DFT results

[r2SCAN] Fe5Mn3 [Pmm2, orthorhombic]: volume = 12.3 Å³/atom
[HSE06] AmO14P4V2 [P-1, triclinic]: sizes of the largest moments within atomic spheres (Am) = 6.13 μB, sizes of the largest moments within atomic spheres (V) = 1.74 μB